Calculated properties

We ran r2SCAN+rVV10 on the band of the O-H stretch of hydrogen-bonded OH bonded to Si (the 2nd highest in wavenumber of 3 such; one mode per cell) at the reacting site after the step O-H* + Hf(NMe2)4 → O-Hf(NMe2)3* + HNMe2 on 4H-SiC(0001), with one OH on each top Si atom (1.0 nm² cell) (remark: an idealized termination; the product may have lower forms) and found that its d_avg of the bonds involved in the stretching mode is 0.977 Å, its Cartesian IFC between the bonded atoms in the bond direction is 41.7 eV/Å² and its hydrogen-bonding distance r(H···N) is 2.15 Å.

We ran HSE06//r2SCAN+rVV10 on AlN(0001) (initially 0.75 ML OH + 0.25 ML H₂O filling the Al top sites) with 9.0 Br atoms per nm² in place of OH (1.00 nm^2 surface supercell) (remark: a rebuilt layer, which a real surface needn't reach; the polar slab has an unscreened field; the starting surface has a lower form) and found that its VBM of the upper half of the slab vs. vacuum is -7.77 eV and its CBM of the slab's upper half vs. vacuum is -3.44 eV.

We ran CCSD(T) with measured sublimation enthalpies and rev-vdW-DF2's formation energy of the solid on the reaction Sc(Me-amd)Cp2(g) + 3/2 SiCl4(g) → ScSi(s) + 1/2 SiCl2(g) + 7 C2H2(g) + N2(g) + 5 HCl(g) (Me-amd: N,N'-dimethylacetamidinate) and found that its reaction enthalpy at 298 K is 21.00 eV.

When rock salt AlN with Zn on 25% of the cation sites and Sn on 25% of the cation sites (stress-free, one quasi-random Al24Zn12Sn12N48 cell) is calculated with r2SCAN+rVV10 (remark: this method missed its lab check), the energy referenced to the wurtzite polymorph is 427.5 meV per formula unit.

When the aqueous cleavage of the Si-H bond of SiH(NH2)2-H (a cluster model of hydrogen-rich nitride or polysilazane) by HF (plus 3 explicit H2O, etchant conc. 1 M, proceeding associatively) is calculated with DLPNO-CCSD(T)/CBS//B3LYP-D4 plus ωB97M-V/SMD solvation (remark: this method missed its lab check), the G(product complex) − G(separated reactants) at 25 °C is -158.1 kJ mol⁻¹.

When Pt on Si's site next to S on Si's site in diamond cubic Si in Fd-3m (charge 0, spin 1, about C3v symmetry, nucleus: Si with 4 Si at 2.36 Å, 5.94 Å from the atom with the most spin, mean of 6 alike) is calculated with r2SCAN on HSE06 geometries (remark: the ground state is unsure; sensitive to the k-mesh; rough, as it's sensitive to the k-mesh; the isotropic part lacks core polarization), the Fermi-contact hyperfine coupling a for silicon-29 is -21.4 MHz and the A_dip(²⁹Si) (A∥ = A_iso + 2A_dip) is -2.22 MHz.

We ran r2SCAN-D4/SMD//B3LYP-D4 on the aqueous cleavage of the Ge-N bond of Ge(OH)3-NHGeH3 (a cluster model of germanium oxynitride) by water (associative route in pure H₂O, 3 explicit waters in addition to the reactants) (remark: this method missed its lab check) and found that its Gibbs energy of activation at 25 °C taken as the largest increase from the reactants or any preceding minimum is 34.1 kJ mol⁻¹ and its log10 k (Eyring, per bond, k in s⁻¹, 25 °C, pure water) is 6.8.

When CH₃CH₂I(ads) → CH₂CH₂I(ads) + H(ads) on Me-amd-precovered (3.1 nm⁻²) Ru(0001) (1.59 nm² cell, Me-amd: N,N'-dimethylacetamidinate) is calculated with r2SCAN+rVV10//rev-vdW-DF2 (remark: the same calculation in rev-vdW-DF2 missed its lab check on clean surfaces' barriers; only an estimate, as no saddle converged; a reactant or product has no intact minimum; the clean surface's cell may differ in width; the clean surface's value is doubtful; further bonds break past the saddle), the transition-state destabilisation relative to the clean surface, both energies referenced to the gas (positive = less stable) is 1.37 eV.

We ran RPBE//rev-vdW-DF2 on the elementary step CCCH₂CH₂CHO* + O* → CCCH₂CH₂CO* + OH* on Ir(100) (remark: not checked against measurements) and found that its reaction energy relative to isolated adsorbed species, without coadsorbate interactions is -0.82 eV.

We ran DD-r2SCAN on Au on Ge's site in diamond-cubic Ge in Fd-3m (in its lowest form at each charge) (remark: the spin is unsure) and found that its relaxation volume ΔV_rel of the +1 charge state, Fermi energy at the valence band edge is 3.9 Å³, its defect relaxation volume in charge state +1 at E_F = E_CBM is 11.7 Å³, its (dE_f/dε_∥)_min over orientations, (001) biaxial strain, tension positive, q = +1, E_F = E_VBM is -92 meV/%, its max. slope of formation energy vs. (001) biaxial tensile strain across orientational variants of the defect, q = +1, E_F = VBM is 113 meV/%, its dE_f/dε for uniaxial stress ∥ [110] (ε > 0 in tension, q = +1, E_F = E_VBM, min. over orientations) is -45 meV/% and its maximum strain derivative of the defect formation energy over orientations, uniaxial tension along [110], charge state +1, Fermi level at the VBM is 55 meV/%.

When the reaction Si-Si + HCl → Si-Cl + H-Si of one molecule with one Si-Si bond in amorphous SiOₓ with x = 1.5 (modelled as Si44O66) (lowest found in a search over such bonds) is calculated with PBE0-D3(BJ) on r2SCAN+rVV10 geometries (remark: the same calculation in r2SCAN+rVV10 missed its lab check on reaction energies; the glass is a bond-switching model), the overall reaction energy from the free gas molecule and guest-free glass to the product (negative if downhill) is -1.06 eV.

When a Se-for-O substitution (Se_O) in monoclinic Ga₂O₃ (charge +3, spin 1/2, on the O site with 3 Ga at a mean 1.91 Å, about C1 symmetry, nucleus: Ga with 5 O at 1.89 to 2.03 Å and 1 Se at 2.63 Å, 2.63 Å from the atom with the most spin) is calculated with r2SCAN on HSE06 geometries (remark: this charge is never the stable one; the isotropic part lacks core polarization; in a test radical the isotropic part was over 25% off the all-electron value), the Fermi contact term for ⁶⁹Ga is -28.7 MHz and the dipolar hyperfine coupling T(⁶⁹Ga) (A∥ = A_iso + 2T) is 6.48 MHz.

We ran HSE06 on a complex of a Ti-for-Zr substitution and a Hf-for-Zr substitution (Ti_Zr–Hf_Zr) in monoclinic ZrO₂ in P2₁/c (charge -1, spin 1/2, about C1 symmetry, nucleus: O with 2 Zr at 2.01 to 2.12 Å and 1 Ti at 2.05 Å, 2.05 Å from the atom with the most spin) and found that its ¹⁷O isotropic hyperfine coupling constant is 4.42 MHz, its ¹⁷O anisotropic HFCC A_aniso (A∥ = A_iso + 2A_aniso) is -1.93 MHz, its eQV_zz/h at the ¹⁷O nucleus is 0.81 MHz, its EFG asymmetry parameter η is 0.68, its N↑ − N↓ in the atom's Voronoi cell is 0.016 electrons and its site-projected net spin of s character (PAW sphere) is -0.001 electrons.

We ran r2SCAN on an In atom (bonded to 5 O at 2.11 to 2.31 Å) in amorphous In-Ga oxide (In:Ga = 1:2) (defect-free, quenched sample 6) (remark: such values missed their lab check, which had only other elements; a learned potential made the glass) and found that its ¹¹⁵In NMR quadrupolar coupling parameter C_Q is 336 MHz and its EFG asymmetry parameter η is 0.73.

We ran r2SCAN on an O atom (bonded to 2 Ga and 1 Zn; 3.48 Å from the defect) at interstitial H (charge -1; as a hydroxyl; nearest metals Zn at 2.2 Å, Zn at 2.5 Å, Ga at 2.5 Å, Ga at 2.7 Å and Ga at 2.7 Å) in amorphous Ga-Zn oxide (Ga:Zn = 2:1) (remark: such values missed their lab check; a learned potential made the glass; the structure isn't a minimum in HSE06; metals trap two of the electrons; includes a lasting rearrangement of the glass) and found that its ¹⁷O C_Q is 5.20 MHz and its EFG asymmetry parameter η is 0.60.

When a Si atom (bonded to 2 Si at 2.34 to 2.38 Å and 1 Ge at 2.40 Å; 0.0 Å from the defect's centre; 0.3 Å into the Si0.75Ge0.25 from the interface) at a Si dangling bond (backed by two Si and one Ge) (charge -1; 0.3 Å into the Si0.75Ge0.25 from the interface) in a stack of nitrided SiO2 on Si0.75Ge0.25(110) strained to Si is calculated with r2SCAN ΔSCF on HSE06 geometries (remark: atoms' shifts narrowly missed their lab check; one small model of the interface; the frozen core made Si's shifts 12% too large in test molecules), the ΔBE (Si 2p, same atom, with defect minus without) is -1.44 eV.

When a recoil event initiated on the antimony sublattice of Sb₂Te₃ (tetradymite, CN = 6 (Te), 140-atom cell, T = 0 K, r2SCAN+rVV10 cell parameters, knock-on direction ≈3° off [0001] and 53° off the line to a bonded neighbour, straight path missing the Te atom 4.8 Å ahead by 2.2 Å) is calculated with r2SCAN molecular dynamics, the maximum excursion d_max of the primary knock-on atom (PKA) following a recoil of 4 eV is 1.68 Å, the maximum excursion d_max of the primary knock-on atom (PKA) following a recoil of 4.38 eV is 3.25 Å, the maximum excursion d_max of the primary knock-on atom (PKA) following a recoil of 4.8 eV is 3.36 Å, the maximum excursion d_max of the primary knock-on atom (PKA) following a recoil of 5.76 eV is 3.68 Å and the maximum excursion d_max of the primary knock-on atom (PKA) following a recoil of 6.91 eV is 3.97 Å.

We ran r2SCAN on Os migration by the vacancy mechanism in TaN in P-6m2 (on Ta's site, paired with a vacancy of Ta) and found that its net Bader charge of the Os atom in the transition state is 0.49 e, its Os magnetic moment at the saddle point is 0.6 Bohr magnetons, its relaxation volume at the saddle point is -1.5 Å³, its nearest osmium-nitrogen distance at the transition state is 2.17 Å and its nearest osmium-tantalum distance at the transition state is 2.73 Å.

When the etch step *GaCl2 + *N + HF(g) + HF(g) → *GaCl2-F + *N-H + HF(g), where F is shared with Ga and Ga (HF splitting its H-F bond over GaCl2 and N, with a second HF as the proton's relay) on GaN (0001) slab carrying 0.75 Cl per top Ga (1.05 nm^2 surface supercell) is calculated with r2SCAN+rVV10 (remark: not checked against measurements; other bonds change too; the polar slab has an unscreened field; the product isn't quite the equation's), the ΔE_rxn (separated reactants → separated products) is 0.50 eV and the reaction energy with products still adsorbed, relative to the separated reactants is 0.29 eV.

When an In atom (with a share of the trapped electrons; neighbours O at 2.10, 2.21, 2.34 and 2.41 Å; nearest metal In at 2.98 Å; 2.09 Å from the defect) at an O vacancy with one H 4.1 Å away (charge -1; as H on metal; the missing O was bonded to 2 Ga and 1 Zn; the metals nearest to the vacant site are In at 2.0 Å, In at 2.1 Å, In at 2.4 Å, Ga at 2.8 Å and Ga at 3.5 Å) in amorphous InGaZnO4 is calculated with r2SCAN (remark: such values missed their lab check, which had only other elements; a learned potential made the glass; it may ionize in a larger cell; metals trap two of the electrons, and in HSE06 such forms are almost never as stable as charge +1; the sign means little, as η is near 1), the ¹¹⁵In NMR quadrupolar coupling parameter C_Q is 396 MHz and the EFG asymmetry parameter η is 0.93.

We ran r2SCAN+rVV10 on a SnS-type single-layer SnGeSeTe (top sublayer Ge + Se, bottom sublayer Sn + Te) (in a form that is relaxed from a start with the two planes slid opposite ways, and the metals close together between the chalcogens, on the polar form's lattice) (remark: not checked against measurements; the gap closes away from the polar form, so it's sensitive to the k-mesh) and found that its relative energy (polar phase set to zero) is -126.78 meV per 4-atom cell.

When the reaction Hf(CH3O)(MeCp)2(NH3)* → Hf(CH3OH)(MeCp)2(NH2)* on Hf/N-terminated HfN(100) is calculated with optB88-vdW//rev-vdW-DF2 (remark: this method puts whole depositions too far uphill), the reaction energy relative to isolated adsorbed species, without coadsorbate interactions is 0.49 eV.

We ran r2SCAN+rVV10 on rev-vdW-DF2 geometries on an ordered monolayer of the carboxylic acid C11H5F17O2 (R-COOH → RCOO* + ½ H2, R = 1H,1H,2H,2H-perfluorodecyl) on clean ZrN(100) surface (areal density 3.82 nm⁻², 2-molecule supercell) (remark: not checked against measurements) and found that its SAM formation energy per molecule vs the unfunctionalized surface and gas-phase precursor (negative if exothermic) is -3.94 eV and its work function of the surface without the monolayer is 2.29 eV.

We ran LC-ωPBE-D3(BJ)/SMD//B3LYP-D4 on the aqueous cleavage of the Si-N bond of Si(OPO(OH)2)(OH)2-NHSiH3 (a cluster model of nitride in phosphoric acid) by OH⁻ with N(CH3)4⁺ (3 further explicit waters, etchant at 1 mol/L, its parts already together, associative path) (remark: this method missed its lab check; ωB97M-V's Si-N barriers are far below those from measured etch rates) and found that its Gibbs energy of activation at 25 °C taken as the largest increase from the reactants or any preceding minimum is 59.7 kJ mol⁻¹ and its common logarithm of the transition-state theory (TST) rate per bond per second with 1 molar pre-associated etchant at 25 °C is 2.3.